Calculated properties

Pb7SnS6Se2 (space group P-1, No. 2), neutral vacancy on the Pb sublattice (next to 3 S and 3 Se), 32-atom cell, from the pure elements by WC (remark: doubtful: it includes the strain energy of another functional's geometry) → formation energy 2.40 eV
Ga2Sn2Bi (space group I4/mmm, No. 139), neutral vacancy on the Bi sublattice, 25-atom cell, from the pure elements by mBEEF (remark: doubtful: it includes the strain energy of another functional's geometry) → formation energy -0.15 eV
RhPt (space group P4/nmm, No. 129), neutral Rh antisite on the Pt site, 32-atom cell, Rh-rich by HSE06 (remark: doubtful: it includes the strain energy of another functional's geometry) → formation energy 0.05 eV
SrCa2YSe4 (space group P2/m, No. 10), neutral Ca antisite on the Se site (next to 3 Ca, 2 Sr and 1 Y), 32-atom cell, from the pure elements by PET-MAD-S 1.6 (machine-learned potential) → formation energy 7.81 eV
Ag4BiSb (space group F-43m, No. 216), neutral interstitial N atom, 24-atom cell, from the pure elements by r2SCAN → formation energy 1.98 eV
Ca5P3H (space group P63/mcm), neutral Ar interstitial, 36-atom cell, from the pure elements by HSE06 (remark: doubtful: it includes the strain energy of another functional's geometry) → formation energy 3.83 eV
Bi2STeI2, neutral S antisite on the Te site in a sheet, 36-atom cell, from the pure elements by HSE06 → formation energy -0.19 eV
Sc2NiZn3 (space group R-3m, No. 166), neutral Sc antisite on the Ni site, 24-atom cell, from the pure elements by TM (remark: doubtful: it includes the strain energy of another functional's geometry) → formation energy 0.96 eV
Cs3CdBr5 (space group I4/mcm, No. 140), neutral vacancy on the Cs sublattice (10-fold site), 36-atom cell, from the pure elements by r2SCAN → formation energy 5.29 eV
Ti2VMo5 (space group I4/mmm), neutral Ti-on-Mo antisite (next to 8 Mo), 32-atom cell, from the pure elements by HSE06 (remark: doubtful: it includes the strain energy of another functional's geometry) → formation energy 0.47 eV
CuCrO4 (space group C2/c), neutral O vacancy (site 2 of 2), 36-atom cell, from the pure elements by PBEsol → formation energy 1.21 eV
ScInAl2N4 (space group P3m1, No. 156), neutral interstitial Li atom, 32-atom cell, from the pure elements by r2SCAN → formation energy 1.47 eV